formula & system & theory & remark & result \\
\hline
amorphous In-Ga-Zn oxide (In:Ga:Zn = 3:1:2) & O atom (bonded to 2 In, 1 Ga and 1 Zn; 2.92 Å from the defect) at an O vacancy holding two H (charge +2; as one H on metal and a hydroxyl; the missing O was bonded to 2 In, 1 Ga and 1 Zn; nearest metals In at 2.0 Å, In at 2.2 Å, Ga at 2.2 Å, Zn at 2.9 Å and Ga at 3.4 Å) & r2SCAN meta-GGA & such values missed their lab check; a learned potential made the glass & electric quadrupole coupling constant C_Q of the O-17 nucleus 3.45 MHz; electric field gradient asymmetry parameter 0.50 \\
amorphous InGaZnO4 of low density (5.24 g/cm³) & O atom (bonded to 1 In, 1 Ga and 1 Zn; 3.65 Å from the defect) at an O vacancy (charge 0; the missing O was bonded to 2 In and 2 Zn; nearest metals In at 2.1 Å, In at 2.1 Å, Zn at 2.5 Å, Zn at 2.6 Å and Ga at 3.7 Å) & LAK on r²SCAN geometries & such values missed their lab check; a learned potential made the glass; includes a lasting rearrangement of the glass & electric quadrupole coupling constant C_Q of the O-17 nucleus 4.53 MHz \\
amorphous In-Ga-Zn oxide (In:Ga:Zn = 1:3:2) & O atom (bonded to 2 Ga and 1 Zn; 2.63 Å from the defect) at an O vacancy holding one H (charge -1; as H on metal; the missing O was bonded to 1 In, 1 Ga and 2 Zn; nearest metals Ga at 1.5 Å, Zn at 1.9 Å, Zn at 2.6 Å, In at 2.7 Å and Ga at 3.6 Å) & r2SCAN meta-GGA & such values missed their lab check; a learned potential made the glass; it may ionize in a larger cell; metals trap two of the electrons, and in HSE06 such forms are almost never as stable as charge +1 & electric quadrupole coupling constant C_Q of the O-17 nucleus 4.96 MHz; electric field gradient asymmetry parameter 0.35 \\
amorphous indium gallium zinc oxide with an atomic ratio of In:Ga:Zn = 1:1:4 & O atom (bonded to 1 Ga and 3 Zn; 3.57 Å from the defect) at an O vacancy (charge +2; the missing O was bonded to 1 Ga and 3 Zn; nearest metals Zn at 1.8 Å, Zn at 2.3 Å, Zn at 2.3 Å, Ga at 2.3 Å and Ga at 3.2 Å) & LAK on r²SCAN geometries & such values missed their lab check; a learned potential made the glass; includes a lasting rearrangement of the glass & electric quadrupole coupling constant C_Q of the O-17 nucleus 1.02 MHz \\
amorphous indium gallium zinc oxide with an atomic ratio of In:Ga:Zn = 1:4:1 & O atom (bonded to 1 In and 2 Ga at 1.85 to 2.08 Å) (the lower in coupling of 2 such), defect-free, melt-quenched sample 2 & LAK on r²SCAN geometries & such values missed their lab check; a learned potential made the glass & electric quadrupole coupling constant C_Q of the O-17 nucleus 5.49 MHz \\
amorphous indium gallium zinc oxide with an atomic ratio of In:Ga:Zn = 5:1:6 & O atom (bonded to 1 Ga and 3 Zn at 1.83 to 2.14 Å), defect-free, melt-quenched sample 1 & r²SCAN with semicore states & such values missed their lab check; a learned potential made the glass & electric quadrupole coupling constant C_Q of the O-17 nucleus -2.72 MHz \\
amorphous In-Ga-Zn oxide (In:Ga:Zn = 1:1:2) & O atom (bonded to 2 In and 1 Zn; 3.61 Å from the defect) at an O vacancy (charge +2; the missing O was bonded to 1 Ga and 2 Zn; nearest metals Zn at 1.9 Å, Zn at 2.1 Å, Ga at 2.6 Å, Ga at 3.1 Å and Zn at 3.2 Å) & LAK on r²SCAN geometries & such values missed their lab check; a learned potential made the glass & electric quadrupole coupling constant C_Q of the O-17 nucleus 4.75 MHz \\
amorphous In-Ga oxide (In:Ga = 1:1) & O atom (bonded to 1 In and 2 Ga; 3.34 Å from the defect) at an O vacancy holding two H (charge +2; as one H on metal and a hydroxyl; the missing O was bonded to 2 In and 1 Ga; nearest metals Ga at 1.9 Å, In at 2.3 Å, In at 2.3 Å, Ga at 3.6 Å and In at 3.7 Å) & LAK on r²SCAN geometries & such values missed their lab check; a learned potential made the glass & electric quadrupole coupling constant C_Q of the O-17 nucleus 4.86 MHz \\
amorphous In-Ga-Zn oxide (In:Ga:Zn = 1:3:6) & O atom (bonded to 3 Ga; 3.11 Å from the defect) at an O vacancy (charge +2; the missing O was bonded to 1 Ga and 2 Zn; nearest metals Zn at 1.9 Å, Ga at 2.4 Å, Zn at 2.5 Å, Ga at 2.8 Å and Zn at 3.6 Å) & LAK on r²SCAN geometries & such values missed their lab check; a learned potential made the glass & electric quadrupole coupling constant C_Q of the O-17 nucleus 5.02 MHz \\
amorphous indium gallium zinc oxide with an atomic ratio of In:Ga:Zn = 3:1:1 & O atom (bonded to 3 In at 2.06 to 2.15 Å) (the higher in coupling of 2 such), defect-free, melt-quenched sample 1 & r2SCAN meta-GGA & such values missed their lab check; a learned potential made the glass & electric quadrupole coupling constant C_Q of the O-17 nucleus 4.18 MHz; electric field gradient asymmetry parameter 0.40 \\
amorphous indium gallium zinc oxide with an atomic ratio of In:Ga:Zn = 10:1:1 & O atom (bonded to 2 In and 1 Ga; 3.73 Å from the defect) at interstitial H (charge -1; as a hydroxyl; nearest metals In at 2.4 Å, In at 2.5 Å, In at 2.6 Å, In at 2.9 Å and In at 3.1 Å) & LAK on r²SCAN geometries & such values missed their lab check; a learned potential made the glass; it may ionize in a larger cell; metals trap two of the electrons, and in HSE06 such forms are almost never as stable as charge +1 & electric quadrupole coupling constant C_Q of the O-17 nucleus 4.45 MHz \\
amorphous Ga-Zn oxide (Ga:Zn = 5:1) & O atom (bonded to 3 Ga and 1 Zn; 3.56 Å from the defect) at interstitial H (charge +1; as a hydroxyl; nearest metals Ga at 2.4 Å, Zn at 2.4 Å, Ga at 2.6 Å, Ga at 3.1 Å and Ga at 3.2 Å) & HSE06 on r²SCAN geometries & such values missed their lab check; a learned potential made the glass & electric quadrupole coupling constant C_Q of the O-17 nucleus 3.88 MHz \\
amorphous In-Ga mixed oxide with a molar In-to-Ga ratio of 3:1 & O atom (bonded to 1 In and 2 Ga; 3.34 Å from the defect) at interstitial H (charge -1; as H on metal; nearest metals In at 1.7 Å, Ga at 2.3 Å, In at 3.0 Å, Ga at 3.2 Å and Ga at 3.2 Å) & r2SCAN meta-GGA & such values missed their lab check; a learned potential made the glass; the structure isn't a minimum in HSE06; usually not the lowest form at this charge; includes a lasting rearrangement of the glass & electric quadrupole coupling constant C_Q of the O-17 nucleus 4.75 MHz; electric field gradient asymmetry parameter 0.57 \\
amorphous In-Zn mixed oxide with a molar In-to-Zn ratio of 1:2 & O atom (bonded to 2 In and 2 Zn; 3.31 Å from the defect) at interstitial H (charge -1; as a hydroxyl; nearest metals In at 2.6 Å, Zn at 2.7 Å, In at 2.8 Å, Zn at 2.8 Å and Zn at 2.9 Å) & r2SCAN meta-GGA & such values missed their lab check; a learned potential made the glass; metals trap two of the electrons, and in HSE06 such forms are almost never as stable as charge +1; includes a lasting rearrangement of the glass & electric quadrupole coupling constant C_Q of the O-17 nucleus -1.92 MHz; electric field gradient asymmetry parameter 0.67 \\
amorphous indium gallium zinc oxide with an atomic ratio of In:Ga:Zn = 2:1:1 & O atom (bonded to 2 In, 1 Ga and 1 Zn at 1.89 to 2.43 Å), defect-free, melt-quenched sample 2 & LAK on r²SCAN geometries & such values missed their lab check; a learned potential made the glass & electric quadrupole coupling constant C_Q of the O-17 nucleus -1.85 MHz \\
amorphous indium gallium zinc oxide with an atomic ratio of In:Ga:Zn = 5:1:3 & O atom (bonded to 1 In, 1 Ga and 1 Zn at 1.87 to 2.18 Å), defect-free, melt-quenched sample 2 & HSE06 on r²SCAN geometries & such values missed their lab check; a learned potential made the glass & electric quadrupole coupling constant C_Q of the O-17 nucleus 3.81 MHz \\